Cs2SrMg2S4 (C2/m), -0.8% biaxial strain in the (001) plane; DD-PBE0; calculated band gap: 4.65 eV
LaRh2NiB (P4/mmm), on the lattice of ScRh2NiB; r²SCAN+rVV10; calculated band gap: 0.00 eV